pristine TiN(100), Si atom (in C2H6ClSi; bonded to 2 C and Cl, and to Ti of the surface) of reacted SiMe2Cl2 (split into C2H6ClSi (on Ti) and Cl (on Ti)), at a coverage of 0.86/nm² by r2SCAN ΔSCF on r2SCAN+rVV10 geometries (remark: its lab check passed, but had no case like this; other products may be lower) => BE(Si 2p3/2) relative to the Fermi edge with single-line experimental calibration 100.17 eV
β-gallium oxide [C2/m, No. 12], Ge substitutional on Ga adjacent to an O interstitial, charge 0, spin 1/2, on the Ga site with 4 O at a mean 1.84 Å, about C1 symmetry, nucleus: Ge with 5 O at 1.79 to 1.88 Å, part of the defect, 1.88 Å from the atom with the most spin by DD-PBE0 on HSE06 geometries (remark: this charge is never the stable one; the isotropic part lacks core polarization) => a_iso(⁷³Ge) 9.75 MHz, anisotropic ⁷³Ge hyperfine coupling constant b (A∥ = a + 2b) -0.34 MHz
tetragonal hafnium oxide, Cd substitutional on Hf by G0W0 from r2SCAN + r2SCAN relaxation energies (remark: the host's gap may be too narrow; the carriers probably lie mostly on the host's atoms; not converged with the cell's size; not checked against measurements) => ε(0/2-) − Ev 1.46 eV
dimerized 2×1 (100) surface of Si₀.₅Ge₀.₅ with one hydrogen atom chemisorbed on each dimer atom, band of the C-H stretch of CH2 bonded to C and N (the higher in wavenumber of 2 such; 2 modes per cell) at the reacting site after the step Si-H* + Hf(NEtMe)4 → Si-Hf(NEtMe)3* + HNEtMe, simulation cell of 1.2 nm² by r2SCAN+rVV10 (remark: one random arrangement of the alloy; the product may have lower forms) => intensity-weighted band centre (harmonic) 3031 1/cm, anharmonic vibrational frequency in the Morse approximation 2895 1/cm, harmonic frequency of the deuterated isotopologue (D replacing H) 2242 1/cm
molybdenite (molybdenum disulfide) [P6₃/mmc, No. 194], O substitutional on S adjacent to an O substitutional on S, 2H polytype, at the measured lattice, charge 0, D3h symmetry, local vibrational mode: the 3rd highest of 4, shared by the defect's O and O, 2-fold degenerate by PBEsol (remark: may lie within the host's longitudinal optical band) => harmonic vibrational frequency 484 1/cm
clean (111) surface of palladium, Ge atom (in GeH; bonded to H, and to 3 Pd of the surface) of reacted GeH4 (split into GeH (on Pd) and 3 × H (on Pd)), at a coverage of 0.95/nm² by r2SCAN ΔSCF on r2SCAN+rVV10 geometries (remark: its lab check passed, but had no case like this; a 3p hole stands in for the 3d one; other products may be lower) => BE(Ge 3d5/2) relative to the Fermi edge with single-line experimental calibration 29.15 eV
beta-silicon nitride, interstitial Rh atom, charge +2, spin 1/2, about Ci symmetry, nucleus: Si with 4 N at 1.72 to 1.76 Å, 3.5 Å from the atom with the most spin, mean of 2 alike by PBEsol on HSE06 geometries => atomic spin population (Voronoi partitioning) 0.004 electrons
Ru(0001)-(2×2) with 0.25 ML of O in hcp sites, Br atom (bonded to Ti) of intact adsorbed TiBr4, at a coverage of 0.99/nm² by RPBE ΔSCF on r2SCAN+rVV10 geometries (remark: its lab check passed, but had no case like this; partly dissociated, with a bond stretched by over 18%; at best metastable, as a reacted form is lower; a bond of the surface opens) => BE(Br 3d5/2) relative to the Fermi edge with single-line experimental calibration 68.40 eV
Si-rich hydrogenated amorphous silicon nitride (a-SiN:H, 13 at.% H, Si₅₂N₅₆H₁₆ supercell), reaction Si-Si + NH3 → Si-NH2 + H-Si of one molecule with one Si-Si bond, at one 2.37 Å bond picked as typical, with the attacked Si bonded to 2 N and 2 Si, and the leaving Si to 1 H, 2 N and 1 Si at angles of 100°, 114° and 119° to the bond, in the product by r2SCAN+rVV10 (remark: the glass is a bond-switching model; other bonds change too) => distance of the leaving Si from the Si under attack 3.18 Å, interatomic distance from the attacked Si center to the N of the reacting molecule 1.85 Å, d(N_molecule–H_transferred) 2.49 Å, distance of the transferred hydrogen atom from the leaving silicon atom 1.50 Å
O vacancy with added H near the interface of monoclinic HfO₂(001) on amorphous SiO₂, d = 0.7 Å from interface 1 into m-HfO₂ by HSE06 (remark: one site in one model; the passivant doesn't stay bonded at the defect; its depth differs with its charge) => M_tot (spin) for charge state +3 0.00 μ_B, H–O bond length, the shortest bond of the H atom, in charge state +3 0.964 Å, intrinsic atomic orbital charge, H atom, q = +3 0.40 e
amorphous 4:1:1 indium-gallium-zinc oxide, O atom (of a hydroxyl; neighbours Zn at 2.06 Å (which has 4 O), Zn at 2.15 Å (4 O), In at 2.25 Å (6 O); H at 0.973 Å; 0.97 Å from the defect) at interstitial H (charge +1; as a hydroxyl; nearest metals Zn at 2.4 Å, Zn at 2.5 Å, In at 2.6 Å, Ga at 2.6 Å and Ga at 2.8 Å), 1 eV smearing, energy calibration from the experimental ZnO peak position by r2SCAN with half a core hole (remark: not checked against measurements; a learned potential made the glass) => X-ray absorption cross-section σ at O K-edge peak 1 of 4 1.12 Mb, O K-edge absorption cross section at the 2nd of 4 peaks 1.22 Mb, O K-edge absorption cross section at the 3rd of 4 peaks 0.64 Mb, oxygen K-edge X-ray absorption cross section at peak 4 of 4 0.55 Mb
zinc telluride (ZnTe) [F4̄3m, No. 216], Al substitutional on Zn adjacent to a P substitutional on Te, charge 0, C3v symmetry, atom: the defect's Al, with 1 P and 3 Te as neighbours by r2SCAN (remark: the defect has a further local mode, which wasn't calculated; further local modes may be missing) => on-site force constant along the stiffest axis (all other atoms fixed) 10.8 eV/Å², intermediate principal value of the onsite force-constant tensor Φii (all other atoms clamped) 6.86 eV/Å², smallest eigenvalue of the on-site force-constant matrix with all other atoms held fixed 6.85 eV/Å²
antipolar orthorhombic (Pbca) Hf0.5Zr0.5O2 with Sc on 12.5% of the cation sites and compensating vacancies on 3.12% of the O sites, clamped to the polar phase's (111) plane at -2% biaxial strain, in its own lowest orientation, one quasi-random Hf14Zr14Sc4O62 cell by r2SCAN+rVV10 => ECN of O 3.4, mean bond distance of O to its bonded neighbours 2.121 Å
fluorinated wurtzite-type ZnO(101̄0) (restructured, F-bearing) after a surface HF uptake of 4.5 molecules/nm², reaction HF(g) → HF(surface, split or whole), cell area 1.34 nm² by r2SCAN+rVV10 (remark: not checked against measurements; a rebuilt layer, which a real surface needn't reach) => average ΔE of reaction over the coverage range from zero to the present coverage -1.19 eV, ΔEr averaged over the coverage interval starting at 3.0 nm⁻² and ending at this coverage -1.48 eV
bond-breaking attack by aqueous H₂O₂, whose O–O bond stays intact, on the Ti–O bond of the Ti-silicate model cluster Ti(OH)₃–OSi(OH)₃, 3 extra explicit H2O, [etchant] = 1 M, incoming ligand coordinates to the metal first by PBE0-D3(BJ)/SMD//B3LYP-D4 (remark: this method missed its lab check; the metal has fewer neighbors than in many solids, so may react far more easily than its film; the metal may hold too few waters; ωB97M-V's barriers on metals are below measured ones; forms with a further bridge, which can be much lower, were left out) => ΔG‡ at 25 °C (maximum rise in G from the reactants or any prior minimum) 42.4 kJ mol⁻¹, log10 of the pseudo-first-order Eyring rate constant per bond in s⁻¹ at 25 °C and 1 mol/L etchant 5.4
a-InZnO (In:Zn = 1:5), O atom (bonded to 4 Zn; 3.90 Å from the defect) at an O vacancy (charge 0; the missing O was bonded to 1 In and 3 Zn; nearest metals Zn at 1.6 Å, Zn at 2.1 Å, Zn at 2.3 Å, In at 2.6 Å and Zn at 3.3 Å) by LAK on r2SCAN geometries (remark: such values missed their lab check; a learned potential made the glass) => ¹⁷O quadrupolar coupling constant C_Q 1.22 MHz